Computed values

When CaPbTi2O6 (space group Amm2, #38) is calculated with r2SCAN, the highest vibration at Γ, without the longitudinal shift is 821 cm⁻¹, the strongest Raman line between 120 and 400 cm⁻¹ is 291 cm⁻¹, the scattering efficiency of the strongest Raman line between 120 and 400 cm⁻¹ is 296.4 10⁻⁹ per cm and steradian, the scattering efficiency of all the Raman lines between 120 and 400 cm⁻¹, longitudinal ones aside is 1375.0 10⁻⁹ per cm and steradian and the share of the strongest Raman line between 120 and 400 cm⁻¹ in the spectrum's area is 14 %. When TlI (space group Fm-3m, #225) is calculated with r2SCAN+rVV10, the mean electron effective mass is 0.31 electron masses. We ran r2SCAN on CaLaSnH (space group P4/nmm) and found that its formation energy is -0.7 eV per atom. We ran r2SCAN on ErCo3Si2 (space group Imma, #74) and found that its formation energy is -0.6 eV per atom. When BaMg2(PO4)2 (space group P21/c, #14) is calculated with r2SCAN, the volume is 15 Å³ per atom. When NaAuTe (space group Pnma, #62) (start: r²SCAN) is calculated with G₀W₀@r2SCAN, the least direct gap by G0W0 from r2SCAN is 2.62 eV and the excess of the least direct gap over the band gap by G0W0 from r2SCAN is 0.18 eV. We ran an optimally tuned hybrid with spin-orbit coupling on LiScIn2Cl6 (space group Fm-3m) and found that its theoretical band gap is 5.6 eV. We ran r2SCAN+rVV10 on SeI2 (space group P4/mmm) and found that its density is 5.37 g/cm³, its cohesive energy is 1.70 eV/atom and its states at Fermi level is 0.51 per eV per atom. We ran r2SCAN+D4 on 1T-TiS2 (space group P-3m1, #164) and found that its net magnetic moment is 0.0 μB per atom. We ran HSE06 on 2H-LiNbSe2 and found that its theoretical band gap is 1.0 eV. When Zr6NiTe2 (space group P-62m, #189) is calculated with r2SCAN, the density is 7.48 g/cm³, the energy above competing phases is -52 meV/atom, the cohesive energy is 5.47 eV/atom and the states at Fermi level is 0.50 per eV per atom. We ran r2SCAN+rVV10 on La2H5 (space group P63/mmc) and found that its spin polarisation of the current, negative for the minority spin is 0.0 %, its root-mean-square Fermi velocity is 3.57 10⁵ m/s, its lowest plasma frequency of any direction is 1.74 eV, its resistivity times mean free path is 31.3 10⁻¹⁶ Ω m², its resistivity times mean free path, along the best axis is 25.6 10⁻¹⁶ Ω m² and its resistivity times mean free path, along the worst axis is 56.6 10⁻¹⁶ Ω m². When Cu2CdSiS4 (space group Pmn21) is calculated with r2SCAN, of the electrons alone, at long wavelengths, the birefringence is 0.069 and the refractive index is 2.600. We ran r2SCAN on Nb2Zn (space group I4/mmm, #139) (spin-paired calculation) and found that its theoretical band gap is 0.0 eV. When Mg4As2N (space group I4/mmm, #139) is calculated with r2SCAN, the net magnetic moment is 0.0 μB per atom. We ran r2SCAN on Y2BeZn2Si (space group P3m1, #156) and found that its volume is 19 Å³ per atom. When TeO2 (space group P21/c, #14) is calculated with r2SCAN+D4, the net magnetic moment is 0.0 μB per atom. When PbSb2O6-type CaSb2O6 (space group P-31m) is calculated with r2SCAN, the density is 5.23 g/cm³, the energy above competing phases is -79 meV/atom and the cohesive energy is 4.73 eV/atom. We ran HSE06, on the structure from r2SCAN on La2Be2O5 (space group C2/c, #15) and found that its electronic permittivity in HSE06 is 3.98. When Ca3Sb2I6 (space group R-3m) is calculated with r2SCAN, the electrons' least distance to the next band, among the states near their edge is 1.17 eV, the holes' least distance to the next band, among the states near their edge is 0.84 eV and the mean hole mass within the layers in r2SCAN is 1.75 mₑ. When CsPdH (space group Cmcm, #63) is calculated with r2SCAN, the net magnetic moment is 0.0 μB per atom. We ran Boltzmann equation in PET-OMat, on a structure that the potential relaxed and DFT didn't on ThRhSb (space group F-43m, #216) (temperature: 300) and found that its mean lattice thermal conductivity at 300 K by the Boltzmann equation in a learned potential is 3.56 W/(m K), its lattice thermal conductivity in its best direction at 300 K by the Boltzmann equation in a learned potential is 3.56 W/(m K), its lattice thermal conductivity in its worst direction at 300 K by the Boltzmann equation in a learned potential is 3.56 W/(m K), its ratio of the best direction's lattice thermal conductivity to the worst's at 300 K by the Boltzmann equation in a learned potential is 1.00, its mean lattice thermal conductivity with one isotope of each element at 300 K by the Boltzmann equation in a learned potential is 3.57 W/(m K) and its mean width of the phonons, as a share of their frequency, at 300 K by the Boltzmann equation in a learned potential is 1.5 %. When LaBiO2Cl2 (space group P4mm, #99) is calculated with HSE06, the theoretical least direct gap is 3.85 eV. When Bi2Pt2O7 (space group Fd-3m, #227) is calculated with PBEsol, of the electrons alone, at long wavelengths, the refractive index is 3.160 and the birefringence is 0.000.